Computed values

| formula | case | functional | remark | ΔE_elec of reaction [eV] | reaction free energy ΔG(T = 200 °C, pi = 1 bar for each gas) [eV] | reaction free energy ΔG(T = 300 °C, pi = 1 bar for each gas) [eV] | reaction free energy ΔG(T = 400 °C, pi = 1 bar for each gas) [eV] |
|---|---|---|---|---|---|---|---|
| reaction Rh(CH2CHCHCH2)Cp(g) + 19/2 O2(g) → Rh(s) + 9 CO2(g) + 9/2 H2(g) + H2O(g) | - | r2SCAN+rVV10//rev-vdW-DF2 | this method missed its lab check, putting depositions too far uphill | -38.39 | -40.91 | -41.33 | -41.78 |
| reaction Ru(Me-amd)2(CO)2(g) + 2 N2H4(g) → Ru(s) + 8 HCN(g) + 2 CO(g) + 9 H2(g) | Me-amd: N,N'-dimethylacetamidinate | optB88-vdW//rev-vdW-DF2 | this method missed its lab check, putting depositions too far uphill | 13.59 | 0.36 | -1.85 | -4.07 |
| the reaction 3 Al(CH3)3(g) + 1/2 [ScCl3]2(g) → Al3Sc(s) + 3 C2H6(g) + 3 CH3Cl(g) | - | optB88-vdW//rev-vdW-DF2 | this method missed its lab check, putting depositions too far uphill | 2.75 | 2.60 | 2.52 | 2.45 |
| reaction Mo(CH2CHCH2)Cp(CO)2(g) + 16/3 O3(g) → Mo(s) + 8 CO2(g) + 2 CO(g) + 5 H2(g) | - | RPBE//rev-vdW-DF2 | this method missed its lab check, putting depositions too far uphill | -37.79 | -43.86 | -44.97 | -46.08 |
| reaction Ir(C2H4)2Cp(g) + 5/4 CH3OH(g) → Ir(s) + 9/2 C2H4(g) + 5/4 CO(g) | - | optB88-vdW//rev-vdW-DF2 | this method missed its lab check, putting depositions too far uphill | 1.52 | -1.47 | -2.03 | -2.58 |
| the reaction RhCp(CO)2(g) + 2 Al(CH3)2Cl(g) → RhAl(s) + Al(CH3)Cl2(g) + CpH(g) + 3/2 C2H2(g) + 2 CO(g) + 5/2 H2(g) | - | RPBE//rev-vdW-DF2 | this method missed its lab check, putting depositions too far uphill | 4.10 | 0.64 | 0.05 | -0.54 |
| the reaction 13/4 [AlCl3]2(g) + TiI4(g) + 13/2 H2(g) → Al3Ti(s) + 13/4 AlCl2I(g) + 1/4 AlI3(g) + 13 HCl(g) | - | r2SCAN+rVV10//rev-vdW-DF2 | this method missed its lab check, putting depositions too far uphill | 17.45 | 13.01 | 12.12 | 11.24 |
| reaction Ti(N(CH3)2)4(g) + 3 SiH3Cl(g) → TiSi2(s) + SiHCl3(g) + 4 CH3NCH2(g) + 6 H2(g) | - | RPBE//rev-vdW-DF2 | this method missed its lab check, putting depositions too far uphill | 3.89 | -1.09 | -1.96 | -2.84 |
| the reaction [ScI3]2(g) → 2 ScI3(s) | - | r2SCAN+rVV10//rev-vdW-DF2 | this method missed its lab check, putting depositions too far uphill | -3.03 | -1.89 | -1.67 | -1.45 |
| reaction MoH2Cp2(g) + 2/3 Si3H8(g) → MoSi2(s) + CpH(g) + 5/2 C2H2(g) + 19/6 H2(g) | - | rev-vdW-DF2 | this method missed its lab check, putting depositions too far uphill | 3.55 | 0.01 | -0.66 | -1.34 |